First-principles data

compound; symmetry; case; theory; remark; surface energy [J/m2]; expt.
MgHf₅N₆; C2/m; (131) surface; r²SCAN; -; 1.65; -
Cu₄TiTe₄; I-42m; (114) surface; r2SCAN+rVV10; may be polar; 0.69; -
pyrochlore Bi₂Sn₂O₇; Fd-3m; (210) surface; r²SCAN; may be polar; 1.24; -
Lu₃Mn₃Ga₂Si; P-62m; (11-20) surface; r²SCAN; -; 1.58; -
Al₂TeSe₂; Cc; (110) surface; r2SCAN+rVV10; may be polar; 0.44; -
Sb₈Se₃; R-3m; (01-18) surface; r2SCAN+rVV10; perhaps lowered by a distortion; 0.49; -
DyTaN₂; Pnma; (111) surface; r²SCAN; -; 1.82; -
Mg₃TeO₆; R-3; (14-50) surface; r²SCAN; -; 1.49; -
In₃GaP₄; P-43m; (331) surface; r²SCAN; may be polar; 0.93; -
zinc-blende GaAs; F-43m; (311) surface; r2SCAN+rVV10; -; 1.04; GaAs (F-43m): surface energy = 0.73 J/m² (single crystal, (110) face, indentation bend fracture)
LaIr₂Al₂; P4/nmm; (113) surface; r²SCAN; -; 1.62; -
Ni3Si; Pm-3m; (111) surface, no spin; r²SCAN; -; 2.17; -